First-principles data

Compound	Symmetry	System	Method	Remark	Conduction band minimum below the vacuum level [eV]
trigonal Hf₂ZrS₃Se₃	P31m	two-dimensional (2D) nanosheet, 2 ML	DFT-r2SCAN	doubtful	5.14
Y2CN2O2	P-3m1	(11-20) surface, 3.7 Å film	MVS	-	1.13
(010)-oriented double perovskite Sr₂LuBiO₆ surface	-	film 8.9 angstroms in thickness	DFT-HSE06	-	4.09
CrGe2F6	P-1	sheet, 1 layer	rVV10	-	2.64
(11-20)-oriented rhombohedral Ga₃AlP₂Sb₂ surface	R3m	film 8.2 angstroms in thickness	BEEF-vdW	-	4.14
monoclinic CdSn₂O₂Br₂	C2/m	two-dimensional (2D) nanosheet, 3 ML	r2SCAN+rVV10	-	3.61
(010)-oriented orthorhombic ScAuSnS₂Se surface	Cmcm	film 7.0 angstroms in thickness	vdW-DF2	-	4.07
(100)-oriented tetragonal Mg₃Hg₂Se₅ surface	I-4m2	film 8.5 angstroms in thickness	DFT-r2SCAN	-	4.31
(100)-oriented monoclinic Ga₅P₂As₂Sb surface	C2	film 17.9 angstroms in thickness	DFT-HSE06	-	3.50
FeP₄	-	(110)-oriented film, thickness ≈ 9 Å, As substituted for the outermost P	DFT-HSE06	-	3.94
trigonal Al₂Si₂P₃Br₃	P31m	two-dimensional (2D) nanosheet, thickness 1 layer	DFT (LDA)	doubtful	4.00
InGaSb2	Pmn21	(110) surface, 8.7 Å film	DFT-HSE06	-	3.97
(100)-oriented tetragonal Cs₂MoOCl₅ surface	I4mm	film 10.7 angstroms in thickness	DFT-PBEsol	-	4.80
BaAg2Te2	Pnma	(010) surface, 6.9 Å film	DFT-PBEsol	-	3.19
Mg2MnCl6	-	O substituting for Cl (next to 1 Mg and 2 Mn) in a sheet, 1 in 18	DFT-HSE06	doubtful	6.05
monoclinic ZrS₃	P2₁/m	two-dimensional (2D) nanosheet, 2 ML	DFT (LDA)	-	5.15
(10-10)-oriented trigonal Pb₄Cd₂Se₅Te surface	P-3m1	film 7.4 angstroms in thickness	optB88-vdW	-	4.15
(010)-oriented monoclinic Ga₂PSb surface	Cm	film 6.1 angstroms in thickness	DFT-HSE06	-	4.63
(100)-oriented tetragonal TaVO₅ surface	P4/n	film 3.4 angstroms in thickness	DFT-r2SCAN	doubtful: the cell's symmetry or starting geometry may have kept it from a lower structure	5.98
(10-10)-oriented rhombohedral MnHfF₆ surface	R-3	film 6.7 angstroms in thickness	DFT-PBEsol	-	3.99
(110)-oriented monoclinic InSnI₃ surface	C2/m	film 8.6 angstroms in thickness	DFT-r2SCAN	-	3.40
MgAs2	-	(001) film, about 8 Å thick, with P for the outermost As	optB88-vdW	-	3.59
(010)-oriented monoclinic InGaS₂Se surface	Cm	film 3.8 angstroms in thickness	r2SCAN+SOC	-	3.67
CaSiN2	I-42d	(110) surface, 9.2 Å film	DFT-r2SCAN	-	1.41